DFT results

| Formula | Space group | Method | K_0 [GPa] |
|---|---|---|---|
| Ga2N2NbTi3 | P3m1, #156 | DFT-r2SCAN | 179 |
| La4PdAg | P4/mcc | DFT-r2SCAN | 43 |
| La2Ni3PtSi4 | P-4m2, #115 | DFT-r2SCAN | 133 |
| Ca5Cr3O13 | P1 | r2SCAN+U | 72 |